Computed values

A (001) slab of V2MnRu [P4/mmm] (a half layer of Ru termination above V) was studied in r2SCAN, where its magnetic moment within the atomic spheres of the uppermost Ru atoms equals 0.59 μ_B, its magnetic moment within the atomic spheres of the uppermost V atoms equals 1.49 μ_B and its magnetic moment within the atomic spheres of the uppermost Mn atoms equals 2.78 μ_B.

Within r2SCAN, a (110) slab of FeCoGa [I4mm] (FeCoGa termination above FeCoGa) is found to have a magnetic moment within the atomic spheres of the uppermost Fe atoms of 3.00 μ_B and a magnetic moment within the atomic spheres of the uppermost Co atoms of 1.84 μ_B.

A (001) slab of CuMg2(PO4)2 [P-1] (O termination above O and Mg) was studied in r2SCAN, where its magnetic moment within the atomic spheres of the uppermost Cu atoms equals 0.69 μ_B.

Within r2SCAN, a (110) slab of Ba5Ru2O9(O2) [C2/c] (Ba (out of Ba3Ru2) termination above O, a half layer of O, 2 O, Ba2Ru2 (out of Ba3Ru2) and 2 O) is found to have a magnetic moment within the atomic spheres of the uppermost Ru atoms of 1.36 μ_B.

Within r2SCAN+U, a (01-15) slab of CaVO2 [R-3m] (a half layer of O termination above a half layer of V, a half layer of O and Ca) is found to have a magnetic moment within the atomic spheres of the uppermost V atoms of 1.34 μ_B.

A (10-11) slab of nickel trifluoride [R-3] (a half layer of Ni termination above F) was studied in r2SCAN+U (remark: The electron affinity lies outside the usual range, so it may be wrong), where its magnetic moment within the atomic spheres of the uppermost Ni atoms equals 1.73 μ_B.

A (11-20) slab of LiCa3OsO6 [R-3c] (Ca2O2 termination above Ca) was studied in r2SCAN, where its magnetic moment within the atomic spheres of the uppermost Os atoms equals 1.25 μ_B.

The (110) surface of Y2MgMnO6 [C2/m] (ending in half a plane of Mg over O) was studied in r2SCAN+U, where its magnetic moment within the atomic spheres of the uppermost Mn atoms equals 2.54 μ_B.

Within r2SCAN, a (100) slab of ScFeC2 [P4/nmm] (ScFeC2 termination above ScFeC2) is found to have a magnetic moment within the atomic spheres of the uppermost Fe atoms of 2.78 μ_B.

A (10-10) slab of SrZnNiF6 [P-31c] (Zn (out of ZnNi) termination above a half layer of F, a half layer of F, Ni (out of ZnNi) and Sr2F4) was studied in r2SCAN+U, where its magnetic moment within the atomic spheres of the uppermost Ni atoms equals 1.75 μ_B.

A (100) slab of Mn3Pd7 [C2/m] (Pd termination above Mn) was studied in r2SCAN, where its magnetic moment within the atomic spheres of the uppermost Mn atoms equals 4.28 μ_B.

A (101) slab of CuAu-type NiPt (NiPt termination above NiPt) was studied in r2SCAN, where its magnetic moment within the atomic spheres of the uppermost Ni atoms equals 1.07 μ_B and its magnetic moment within the atomic spheres of the uppermost Pt atoms equals 0.35 μ_B.